| Formula | Symmetry | System | Method | Result |
|---|---|---|---|---|
| Cu2ZnSiS2Te2 | Fmm2 | - | DFT-PBEsol | strong-absorption edge at α = 10 × 10⁴ cm⁻¹ 1.849 eV; optical reflectivity at a wavelength of 589 nm 33.06 %; index of refraction at 589 nm 3.536; optical extinction coefficient at a wavelength of 589 nm 0.744; index of refraction at 193 nm 1.939; optical extinction coefficient at a wavelength of 193 nm 2.232 |
| Mg5AgZn2 | Fmmm | neutral V_Mg (14-fold site), 32-site supercell | DFT-HSE06 | mean density of states in a window of roughly ±0.4 eV centred on E_F 0.280 states/eV per atom |
| Pd9CuBi2 | P4/mmm | Pb substituting for Bi, 1 in 4 | optB88-vdW | mean density of states in a window of roughly ±0.4 eV centred on E_F 0.728 states/eV per atom |
| PoHgSe2 | C2/m | - | r2SCAN+D3(BJ) | mean atomic volume 28.6 Å³/atom |
| SnGeS2Se2 | P21/m | - | optB86b-vdW | theoretical widest gap in the density of states around E_F 0.384 eV; theoretical electronic gap between occupied and empty levels 0.384 eV |
| (10-10) BaTiV2O8 surface | P-3m1 | 14.3 Å thick film | DFT-HSE06 | average nearest-neighbor distance 1.761 Å; slab thickness between the outermost nuclei 13.27 Å; separation of the closest pair of atoms 1.553 Å |
| (110) Zr3Nb2N5 surface | C2/m | 12.0 Å thick film | BEEF-vdW | E_vac − E_F 3.71 eV |
| cadmium cyanamide (CdCN2) | R-3m | B_C, 1 in every 16 substituted | DFT-HSE06 | theoretical widest gap in the density of states around E_F 3.513 eV; theoretical electronic gap between occupied and empty levels 0.000 eV |